PBEsol predicts that MgCd3Sc6Ag2 (I4mm, tetragonal) has a formation energy per atom of -0.3 eV per atom.

r²SCAN gives BaAgVTe3 (P2_1/m, monoclinic) a formation energy per atom of -0.9 eV per atom.